DFT results

crystal	space group	case	theory	remark	effective activation energy at 300 °C of diffusion by the Ca interstitial, formation plus migration [eV]
Al2Ca	Fd-3m, no. 227	off-stoichiometric, +0.2 at.% Ca	RPBE + dilute-defect thermodynamics	the same calculation in r2SCAN missed its lab check on diffusion in compounds; a lower path may exist	3.81